Computed values

[rev-vdW-DF2] hydroxylated hexagonal La2O3(0001), with 10.0 OH per nm², band of the O-H stretch of weakly hydrogen-bonded OH bonded to two La (one mode per cell) at the reacting site before the step O-H* + HfCl4 → O-HfCl3* + HCl, 1.2 nm² cell (remark: not checked against measurements; one of several forms of this termination): out-of-plane IR intensity per cell = 0.0 km/mol